Calculated properties

1. TaAlSi [Fdd2]: r2SCAN L* (CIELAB colour) 75, a* 1, color parameter b* 5, chroma C* 5
2. TlCoNpS3 [Cmcm]: r2SCAN average net Bader charge per Tl atom 0.67 e, average net Bader charge per Co atom 0.65 e, average net Bader charge per Np atom 1.94 e, average net Bader charge per S atom -1.09 e
3. NiPd<sub>3</sub>Sc<sub>4</sub> [P4/mmm]: r2SCAN unscreened plasma energy of the conduction electrons 6.26 eV, minimum Drude plasma frequency over polarization directions 6.02 eV, energy of the lowest plasmon mode 11.11 eV, plasmonic figure of merit −ε′/ε″ at 633 nm 0.53, α<sub>s</sub> (opaque sample) 38 %, VLT (10 nm film) 54 %
4. RbLaW2O8 [C2/m]: r2SCAN occupation n_5d per W atom 3.1, VBM-referenced center of mass of the occupied W 5d partial DOS -3.77 eV, occupation n_2p per O atom 4.8, VBM-referenced center of mass of the occupied O 2p partial DOS -2.02 eV